molybdenum ditelluride, nanosheet, uniaxial strain ε_yy = +2%, y in-plane and ⊥ shortest lattice vector / GGA-PBE / work function 4.47 eV
antimony, nanosheet, isotropic in-plane strain of +1% / GGA-PBEsol / work function 3.86 eV
Cr₃CoS₄Br₄, nanosheet, uniaxial ε = +1.2% along the shortest lattice translation / GGA-PBEsol / work function 5.78 eV
VCl3, sheet, +1.2% biaxial strain in its plane / LDA / work function 5.98 eV
vanadium(III) oxybromide, nanosheet / WC / work function 4.96 eV
Nb₂MoWS₈, nanosheet, isotropic in-plane strain of +1% / LDA / work function 6.09 eV
NbSeTe, nanosheet / LDA / work function 4.94 eV
ZrSnSe₂Te₂, nanosheet, isotropic in-plane strain of -3% / GGA-PBEsol (remark: doubtful) / work function 5.15 eV